Calculations on RuO4 adsorbed on bare TiN(111), ending in Ti (coverage 1.08 per nm², intact) with rev-vdW-DF2 (remark: partly dissociated, with a bond stretched by over 18%; at best metastable, as a reacted form is lower in r2SCAN+rVV10) yield a shortest Ru(adsorbate)-Ti(surface) bond length of 2.66 Å.

Calculations on RuCp2 adsorbed on bare tetragonal SrTiO3(001), TiO2-ended (associative (non-dissociative) adsorption at 0.83 nm⁻²) with r2SCAN+rVV10 (remark: the real surface's reconstruction is left out) yield a shortest Ru(adsorbate)-Ti(surface) bond length of 3.76 Å and a largest Ru-C bond length change, adsorbed minus free molecule of 0.024 Å.